First-principles data

Formula, System, Functional, Remark, Result
isolated slab of 6 cation layers cleaved from bulk brookite TiO2 parallel to (001), "HCl adsorbed on both surfaces at 2 per 50 Å² each, indexed to lattice parameters 9.2, 5.4 and 5.1 Å", LDA on r2SCAN+rVV10 geometries, not checked against measurements, "specific surface energy (mean of both faces, relative to the crystal and free HCl at 0 K) 0.36 J m⁻²; ΔE_ads per HCl vs. the bare slab (exothermic if negative) -1.501 eV"
amorphous ternary oxide containing indium and gallium in a mole ratio of 1 to 1, "In atom (neighbours O at 2.06, 2.11, 2.14, 2.17 and 2.30 Å; nearest metal Ga at 2.92 Å; 2.34 Å from the defect) at an O vacancy (charge +1; the missing O was bonded to 3 In and 1 Ga; nearest metals Ga at 2.1 Å, In at 2.1 Å, In at 2.3 Å, In at 2.5 Å and Ga at 3.3 Å)", HSE06 on r2SCAN geometries, not checked against measurements; a learned potential made the glass; this method's Ga and In couplings were 30 to 70% too small in two measured radicals; the isotropic part lacks core polarization; this form is never the stable one in HSE06, isotropic hyperfine interaction with the indium-115 nucleus 337 MHz; ¹¹⁵In HFCC (smallest-magnitude principal component) 323 MHz; middle eigenvalue of the In-115 hyperfine matrix (ordered by magnitude) 325 MHz; largest-magnitude principal value of the ¹¹⁵In hyperfine tensor 364 MHz
"Al0.83Sc0.17N with 16.7% cation-site La doping in the layered-hexagonal (h-BN-type) phase, layers held planar", "fully relaxed Al32Sc8La8N48 supercell, one special quasi-random structure", HSE06 on r2SCAN+rVV10 geometries, not checked against measurements, energy relative to the wurtzite phase 210.9 meV per formula unit
bare Ru(0001), "reaction HfCl4 → HfCl3* + Cl* at a full inhibitor layer of acetylacetone (enol) (bound by Hacac → C5H7O2* + ½ H2; 2.5 per nm²), 1.57 nm² cell", rev-vdW-DF2//r2SCAN+rVV10, "not checked against measurements; the inhibitors move aside, over an unknown barrier", "ΔETS (vs. separated reactants) -0.52 eV; activation barrier from the adsorbed state 0.47 eV; change in transition-state energy on inhibition, inhibited minus uninhibited, most favourable site on each surface 1.81 eV; E(adsorbed products) − E(separated reactants) -1.02 eV"